amorphous SiO2 with 4.1 OH per nm², reaction [C2H3O2]* + Ru(dmbd)(CO)3 → [C2H3O2]Ru(dmbd)(CO)2* + CO (Ru(dmbd)(CO)3 = tricarbonyl(2,3-dimethylbutadiene)ruthenium) at a full inhibitor layer of acetic acid (bound by AcOH + OH* → C2H3O2* + H2O; 3.4 per nm²), 1.45 nm² cell by optB88-vdW//r2SCAN+rVV10 (remark: not checked against measurements; an unconfirmed saddle; one patch of a glass that a learned potential made; the slab has a lower form) -> transition-state energy (relative to the separated reactants) 0.66 eV, activation barrier (from the adsorbed state) 1.62 eV